r2SCAN meta-GGA predicts that SrLaPd4Ge4 in P4/mmm (superlattice with a 1 + 1 repeat) has an atomic volume of 19.7 A^3/atom.
rSCAN gives Ta4CN2 in I-4m2 a calculated band-gap energy of 0.00 eV.
DFT (PBEsol) gives Cd3SSe2 in Imm2 an electron effective mass m* of 0.07 m₀.
DFT (PBEsol) gives SbAlNAs in P3m1 a formation energy of 0.00 eV per atom.